Calculated properties

r²SCAN predicts that an O vacancy with added N near the interface of amorphous HfO2 on amorphous In3GaZn2O8 (0.5 Å into the amorphous In3GaZn2O8 from interface 2) (remark: one site in one model; the glass itself may hold the carrier; includes a wider rearrangement of the stack; the same calculation in HSE06 missed its lab check) has an E(+4/+1) − E_V, with E_V of amorphous In3GaZn2O8 of 0.55 eV. r²SCAN gives Al_In near the a-Al2O3/a-In3GaZn2O8 interface (at a depth of 2.3 Å in amorphous In3GaZn2O8 from interface 1) (remark: one site in one model; a metastable level in HSE06; the glass itself may hold the carrier; involves a charge at which the stack's own anions bond to each other; the same calculation in HSE06 missed its lab check) an E(+2/+1) − E_V, with E_V of amorphous In3GaZn2O8 of 0.00 eV.